Computed values

an isolated pair of neutral H and Se atoms, lowest electronic state found, classical scattering by the repulsive part of the potential, by centre-of-mass energy by scalar-relativistic ωB97M-V (remark: not checked against measurements) -> diffusion cross section at 100 eV 0.908 Å², diffusion cross section at 300 eV 0.394 Å², diffusion cross section at 1000 eV 0.138 Å², diffusion cross section at 3000 eV 0.0438 Å²
α-quartz SiO₂(0001) surface with 9.7 F atoms/nm², etch step (*O)2SiF2 + HCl(g) → (*O)SiClF2 + *OH (HCl breaking the Si-O back bond), supercell cross-section 1.44 nm² by r²SCAN+rVV10 (remark: charges from the smooth valence density) -> Bader charge on the reacting O in the TS -1.55 e, Bader charge on the reacting Si in the TS 3.23 e, Bader charge on the reacting Cl in the TS -0.65 e, Bader charge on the reacting H in the TS 0.62 e
gaseous Si(NMe2)(OEt), name: (dimethylamido)(ethoxo)silicon by ωB97X-D3(BJ) -> ZPVE 4.221 eV
reaction Ni(CH2CHCH2)(Cp)* → Ni(cyclo[CCHCHCHCH])(CH2CHCH2)* + H* on Al/Ni-terminated NiAl(110) by rev-vdW-DF2 -> carbon-hydrogen distance in the activated complex (bond being broken) 1.47 Å, abs(ν_imag) at the TS, rigid slab 699 cm^-1, net charge on the adsorbate at the saddle point (Bader partitioning) -0.32 e, zero-point energy contribution to the forward activation barrier -0.17 eV
gaseous InMe(SiH3), name: methyl(silyl)indium by ωB97X-D3(BJ) -> ZPVE 1.609 eV
gas-phase dissociative ionization e⁻ + MoCpCl → MoCp + Cl⁺ + 2 e⁻ by r²SCAN-D4//ωB97X-D3(BJ) (remark: not checked against measurements) -> reaction threshold energy from thermochemistry at 0 K 18.30 eV
Ta substituting for Al at the Σ3 (112)[1-10] symmetric tilt grain boundary in CsCl-type RuAl, 2.29 solute atoms per nm² by LAK + Landauer transport (remark: the same calculation in r2SCAN missed its lab check on pure metals' clean boundaries; may not be converged) -> ΔRA relative to the clean boundary 0.065 fΩ m², RA 0.762 fΩ m², average reflection probability R 51.0 %, G/A (Landauer) 0.6692 ×10¹⁵ S/m²
interstitial H near the interface of Al2O3 on Al0.25Ga0.75N(0001), 4.6 Å into the Al0.25Ga0.75N from interface 1, the Ga face, (0001), of Al0.25Ga0.75N against Al2O3, bonded to 1 N at charge +1, bonded to 1 Al + 2 Ga at charge -1 by HISS (remark: one site in one model; a metastable level in HSE06; the H stays a proton, with its electrons on the stack's own atoms; the same calculation in HSE06 missed its lab check) -> +1/0 trap level above the Al₀.₂₅Ga₀.₇₅N valence band edge 4.32 eV
OH- and H-passivated Si(100)-2×1 (one of each per dimer, OH lining one side of the row and H the other), C atom (in CHF2; bonded to H and 2 F, and to O of the surface) of reacted CF2 (turned into CHF2 (with H from the slab, on O)), areal coverage of 0.85 per square nanometer by PBEsol ΔSCF on r²SCAN+rVV10 geometries (remark: other products may be lower; less sure, as electrons probably drifted into a level that the hole pulls down) -> C 1s XPS peak position on a binding-energy scale zeroed at the adsorbate-free surface's vacuum level and calibrated with one measured line 295.14 eV
gas-phase dissociative electron attachment e⁻ + AlH(NEt2) → Al(NEt2) + H⁻ by ωB97M-V//ωB97X-D3(BJ) (remark: not checked against measurements) -> reaction threshold energy from thermochemistry at 0 K 0.86 eV
a-InGaO (In:Ga = 1:1), Ga atom (bonded to 5 O; 3.42 Å from the defect) at an O vacancy (charge +2; the missing O was bonded to 2 In and 1 Ga; nearest metals In at 2.2 Å, In at 2.4 Å, Ga at 2.8 Å, Ga at 3.1 Å and Ga at 3.4 Å) by HSE06 on r²SCAN geometries (remark: such values missed their lab check; a learned potential made the glass; includes a lasting rearrangement of the glass) -> nuclear quadrupole coupling constant C_Q of ⁷¹Ga -18.9 MHz
gaseous Ir(CNMe), name: (methyl isocyanide)iridium by ωB97M-V without VV10//ωB97X-D3(BJ) -> magnitude of the dipole moment 2.23 D
P-doped (112̄1)[11̄00] symmetric tilt GB in hcp Ru, substitutional solute on the Ru sublattice at the boundary plane, 0.84 nm²/solute by r2SCAN (remark: this method missed its lab check) -> segregation energy ΔE_seg from a bulk Ru substitutional site (negative if bound) -1.04 eV
GaPt₃ [I4/mcm], at the r2SCAN equilibrium geometry by r²SCAN + spin-orbit coupling + Boltzmann transport with a constant mean free path (remark: the same calculation in r2SCAN missed its lab check; the lattice has imaginary phonons at 295 K in one or more functionals; the mean Hall coefficient's sign depends on the scattering that is assumed) -> ordinary Hall effect (OHE) coefficient in a weak a-axis magnetic field at 295 K (negative for electrons) -1.24 ×10⁻¹⁰ m³/C, ordinary Hall resistivity per unit field ρH/B at 295 K for weak B along c (negative for electron-like conduction) 0.996 ×10⁻¹⁰ m³/C, ordinary Hall effect (OHE) coefficient averaged over orientations at 295 K (weak field, negative for electrons) -0.494 ×10⁻¹⁰ m³/C
non-crystalline InGaZnO₄ formed by cooling at 270 kelvin per picosecond, O atom (bonded to 1 In, 1 Ga and 1 Zn at 1.82 to 2.11 Å), defect-free quenched configuration #6 by LAK on r²SCAN geometries (remark: such values missed their lab check; a learned potential made the glass) -> ¹⁷O quadrupolar coupling constant C_Q 5.05 MHz
C at the Se position paired with a vacancy of Se across the layer in a free-standing 2H-WSe₂ monolayer by HSE06 (remark: not checked against measurements) -> binding energy Eb for neutral defects (positive = bound) 1.31 eV